DFT results

r2SCAN+rVV10 gives BaRh4Bi12 in Im-3 a shear modulus of 36.8 GPa, a Young's modulus of 95.9 GPa, a Poisson ratio of 0.30, a density of 10.9 g/cm³, a hydrostatic bulk modulus of 80.2 GPa and a universal anisotropy index of 0.49.

r2SCAN+U gives In2CrF6 in P-1 a mean electron effective mass of 1.20 electron masses.

r2SCAN meta-GGA predicts that Ti5Si3O in P63/mcm has a shear modulus of 126 GPa, a Young's modulus of 304 GPa, a Poisson ratio of 0.21, a density of 4.64 g/cm³, a hydrostatic bulk modulus of 173 GPa and a universal anisotropy index of 0.02.

r2SCAN+rVV10 gives La2AuSb4 in P-4m2 an electrons per atom (filled shells, Sb 5s) of 1.6, a band centre from the Fermi level (filled shells, Sb 5s) of -9.00 eV, an electrons per atom (filled shells, Sb 5p) of 3.5 and a band centre from the Fermi level (filled shells, Sb 5p) of -2.28 eV.

r2SCAN meta-GGA predicts that La6Zn5Si in Cmmm has an elastic constant (C11) of 91.3 GPa, an elastic constant (C12) of 25.6 GPa, an elastic constant (C13) of 40.8 GPa, an elastic constant (C22) of 88.4 GPa, an elastic constant (C23) of 38.3 GPa and an elastic constant (C33) of 76.8 GPa.

HSE06 hybrid DFT gives Cs2Ba2(CO3)3 in I2_13 a computed band gap of 6.25 eV.

r2SCAN meta-GGA gives Ca4AgGa in C2/c a field gradient Vzz (Ag) of 7.92 ×10²¹ V/m², a field gradient's asymmetry (Ag) of 0.11, a field gradient Vzz (Ga) of 5.75 ×10²¹ V/m², a field gradient's asymmetry (Ga) of 0.37, a quadrupole coupling size (Ga) of 23.8 MHz and a highest NQR line (Ga) of 12.1 MHz.

r2SCAN meta-GGA predicts that Cu6OF11 in P1 has a mean electron effective mass of 6.20 electron masses.

r2SCAN+rVV10 gives C26H18Cl2N2Pd in P-1 an electron mass (at 8° from a) of 1.6 m_e, an electron mass (at 24° from b) of 2.8 m_e and an electron mass (at 13° from the normal to the ab plane) of 8.3 m_e.

r2SCAN meta-GGA gives YRhGe in Pnma an elastic constant (C11) of 206 GPa, an elastic constant (C12) of 68.9 GPa, an elastic constant (C13) of 89.0 GPa, an elastic constant (C22) of 216 GPa, an elastic constant (C23) of 116 GPa and an elastic constant (C33) of 177 GPa.

r2SCAN meta-GGA gives Hf2Pd4Cu3 in C2/m a mean Bader charge (Hf) of 1.76 e, a mean Bader charge (Pd) of -0.74 e and a mean Bader charge (Cu) of -0.19 e.

r2SCAN+rVV10 predicts that KAgYBr5 in C2/c has an electron density of states mass of 0.75 m_e, an effective density of conduction states at 300 K of 1.6e+19 per cm³, a distance to the next conduction band of 0.25 eV, a hole mass of 3.2 m_e, a hole density of states mass of 2.7 m_e and an effective density of valence states at 300 K of 1.1e+20 per cm³.

r2SCAN meta-GGA gives NiAgZn2 in P4/mmm a hydrostatic bulk modulus of 126 GPa.

r2SCAN meta-GGA predicts that CaAg2ZrF8 in I-4 has a hole mass (in the ab plane) of 6.5 m_e and a hole mass (along c) of 20 m_e.

r2SCAN+rVV10 predicts that Cs5K3I8 in R-3m has a field gradient Vzz (K) of 0.30 ×10²¹ V/m², a field gradient's asymmetry (K) of 0.94, a quadrupole coupling size (K) of 0.444 MHz and a highest NQR line (K) of 0.252 MHz.

r2SCAN meta-GGA gives the 119Sn Mössbauer spectrum of Ti6GaSn2 in P-62m an isomer shift against CaSnO3 or SnO2 (Sn) of 1.73 mm/s, a quadrupole splitting (Sn) of -1.13 mm/s, a field gradient Vzz (Sn) of 13.6 ×10²¹ V/m² and a field gradient's asymmetry (Sn) of 0.03.

r2SCAN meta-GGA predicts that Fr3(B12H12)Cl in R-3m has a hole mass (in the ab plane) of 2.5 m_e and a hole mass (along c) of 2.9 m_e.

r2SCAN meta-GGA gives Nd3Ir in Pnma a mean Bader basin volume (Nd) of 28.2 Å³ and a mean Bader basin volume (Ir) of 34.9 Å³.

r2SCAN with spin–orbit coupling gives C9H10ClF2NPd in P-1 a valence spin splitting of 0.00 meV, a valence spin splitting coefficient α of 0.00 eV Å, a conduction spin splitting of 0.00 meV and a conduction spin splitting coefficient α of 0.00 eV Å.

r2SCAN meta-GGA gives BaCa5 in Cmmm a mean Bader charge (Ba) of 0.61 e and a mean Bader charge (Ca) of -0.12 e.

r2SCAN meta-GGA gives Y12Co6Te in Im-3 a states at Fermi level with spin-orbit coupling of 0.59 per eV per atom.

r2SCAN meta-GGA gives MgNi3In2 in P6/mmm a width of hyperbolic range of 0.00 eV and a mean interband ε2 from 800 to 2500 nm of 35.

r2SCAN meta-GGA predicts that SrCaCu2Sb2 in P-3m1 has a reflectance (450 nm) of 52 %, a reflectance (550 nm) of 54 %, a reflectance (633 nm) of 50 % and a reflectance (650 nm) of 49 %.

r2SCAN meta-GGA predicts that AgAu2Zn in Imm2 has a mean interband ε2 from 800 to 2500 nm of 29.

r2SCAN+rVV10 gives K2BaPaTe4 in P2/m a volume of 39.6 Å³ per atom.

r2SCAN+rVV10 gives Rb2PbCl4F2 in C2/m a mean electron effective mass of 1.10 electron masses.

r2SCAN+rVV10 gives stibioclaudetite (SbAsO3) in P2_1/c a hole mass (along b) of 2.1 m_e, a hole mass (at 9° from the normal to the ab plane) of 3.3 m_e and a hole mass (at 9° from a) of 8.4 m_e.

r2SCAN meta-GGA predicts that Yb2Te2S2O13 in P-1 has a largest spin moment within a sphere of 0.95 μB.

r2SCAN meta-GGA predicts that Co2PdSn4 in R-3m has a field gradient Vzz (Co) of -2.84 ×10²¹ V/m², a field gradient's asymmetry (Co) of 0.03, a quadrupole coupling size (Co) of 28.9 MHz, a highest NQR line (Co) of 6.18 MHz, a field gradient Vzz (Pd) of -11.1 ×10²¹ V/m² and a field gradient's asymmetry (Pd) of 0.01.

r2SCAN+rVV10 predicts that C11H11FN2OS in P-1 has a volume of 9.8 Å³ per atom.

r2SCAN meta-GGA gives Ca5Al2Ge2N8 in Pbcn a volume of 13.4 Å³ per atom.

r2SCAN meta-GGA gives Ag2Al3 in R-3m a unscreened plasma energy of free electrons of 6.89 eV, a least unscreened plasma energy over polarisations of 5.37 eV, a lowest plasmon of 12.49 eV, a plasmonic quality −ε1/ε2 at 633 nm of 1.1, a sunlight absorbed by an opaque piece of 21 % and a daylight through a 10 nm film of 17 %.